DFT results

- α-cristobalite SiO<sub>2</sub> (101) with silanol number α<sub>OH</sub> = 4.9 nm⁻² (single silanols), B atom (in BBr2; bonded to 2 Br, and to O of the surface) of the adsorbed product of the step O-H* + BBr3 → O-BBr2* + HBr, adsorption density 0.61 nm⁻²: PBEsol ΔSCF on r²SCAN+rVV10 geometries (remark: not checked against measurements; the product may have lower forms) ΔE<sub>B</sub>(B 1s) relative to B bound to 3 Br in BBr<sub>3</sub>(g) -0.53 eV
- cubic BAs (F-43m, No. 216), Bi substituting for B (Bi<sub>B</sub>), charge +2, atom: B with 4 As at 2.05 to 2.08 Å, 3.5 Å from the defect: HSE06 ΔSCF on r²SCAN geometries (remark: such values missed their lab check, which had only other elements; one k-point can split like atoms by about 0.3 eV) change in boron 1s binding energy from its perfect-crystal value 0.88 eV
- unfunctionalized (0001) face of hexagonal La<sub>2</sub>O<sub>3</sub>, B atom (in B2H6; bonded to 4 H, and to La of the surface) of reacted B2H6 (rearranged), adsorption density 0.83 nm⁻²: r²SCAN ΔSCF on r²SCAN+rVV10 geometries (remark: not checked against measurements; other products may be lower; a little less sure, as it converged slowly) BE(B 1s) − BE(B 1s, B bonded to 4 H and B in B<sub>2</sub>H<sub>6</sub> gas) -3.91 eV, B 1s final-state shift vs. B with 4 H and one B as nearest neighbors in B<sub>2</sub>H<sub>6</sub> vapor -1.91 eV
- Mg1 O1, Ti–B complex (Ti<sub>Mg</sub>–B<sub>Mg</sub>), charge +3, atom: B with 3 O at 1.40 to 1.41 Å and 3 Mg at 2.44 Å, part of the defect: PBEsol ΔSCF on r²SCAN geometries (remark: such values missed their lab check, which had only other elements) B 1s core-level shift with respect to B_Mg in the +1 charge state 0.59 eV
- Al(111) (clean surface), B atom (in BH2; bonded to 2 H, and to 3 Al of the surface) of the adsorbed product of the step BH3 → BH2* + H*, adsorption density 0.91 nm⁻²: RPBE ΔSCF on r²SCAN+rVV10 geometries (remark: not checked against measurements; the product may have lower forms) XPS chemical shift of B 1s vs. B bonded to 3 H in BH<sub>3</sub>(g) (adsorbate-free surface work function added) -6.44 eV
- 4H-SiC (P63mc), B on C's site next to Sc on Si's site, 4H polytype, charge 0, on the C site with 4 Si at 1.88 to 1.90 Å and the Si site with 4 C at 1.88 to 1.89 Å, atom: B with 3 Si at 1.91 to 1.96 Å and 1 Sc at 2.22 Å, part of the defect: PBEsol ΔSCF on r²SCAN geometries (remark: such values missed their lab check, which had only other elements; less sure, as charge may have moved towards the hole) B 1s core-level shift with respect to B_Si in the -1 charge state -1.38 eV
- B1 N1 (F-43m, No. 216), H–C complex (H<sub>i</sub>–C<sub>B</sub>), charge -2, atom: B with 3 N at 1.46 to 1.60 Å and 1 C at 1.59 Å, 1.6 Å from the defect: HSE06 ΔSCF on r²SCAN geometries (remark: such values missed their lab check, which had only other elements) change in boron 1s binding energy from its perfect-crystal value -2.89 eV